compound & space group & theory & mean Bader basin volume (In) [Å³] & mean Bader basin volume (W) [Å³] & mean Bader basin volume (O) [Å³] & mean Bader basin volume (F) [Å³] \\
\hline
WInO4F & C2/m, no. 12 & DFT-r2SCAN & 11.5 & 11.9 & 18.4 & 16.6 \\